First-principles data

According to r2SCAN meta-GGA, BaCa2Zn in P4mm has a CIE 1976 lightness of 84, a color coordinate a* of -2, a CIELAB b* of 14 and a C*ab of 14.
At the r2SCAN meta-GGA level, BaAu2Ga3 in P6/mmm shows a volume per atom of 21.4 Å³/atom.
At the r2SCAN meta-GGA level, Cr3Ir7 in C2/m shows a net spin moment of 0.00 μB/atom.
According to r2SCAN meta-GGA, IrTe2 in C2/m has a CIE 1976 lightness of 75, a color coordinate a* of -1, a CIELAB b* of -2 and a C*ab of 3.